First-principles data

Compound & Space group & Method & Result \\
\hline
CoNi$_{4}$Si$_{10}$ & Immm & PET-OMat-S (machine-learned potential) & G$_{VRH}$ 44.82 GPa; Hill Young's modulus E$_{H}$ 121.8 GPa \\
Fe$_{7}$Co$_{5}$Ni$_{2}$ & P2/m & DFT-PBEsol & volume 11 A^3/atom \\